Calculated properties

| compound | system | theory | remark | net areal density of Nb atoms added per cycle at 200 °C [atoms/nm²] | net areal density of Si atoms added per cycle at 200 °C [atoms/nm²] |
|---|---|---|---|---|---|
| Nb(CH$_{3}$O)$_{5}$/SiH$_{4}$ thermal ALD of NbSi$_{2}$ (Nb(CH$_{3}$O)$_{5}$ dosed first) on Si-terminated NbSi$_{2}$(10$\bar{1}$2) | doses: 10 Pa for 2 s then 100 Pa for 10 s, with 5 s purges | a mean-field microkinetic model on r2SCAN+rVV10//rev-vdW-DF2 (worse than guessing on published processes) | this model missed its lab check; growth from the precursor alone may be false; the model has no sink for the precursor's carbon, so any that stays limits growth; saturation is unsure, as dense layers rebuild the surface; no growth of NbSi2, with solid SiC favoured; that may be false, as this functional puts deposition too far uphill; a gap in growth may be false, as a full layer can jam in the model | 0.00 | 0.00 |